BiSbTe₃, two-dimensional structure
functional: PBEsol
ionisation energy: 5.22 eV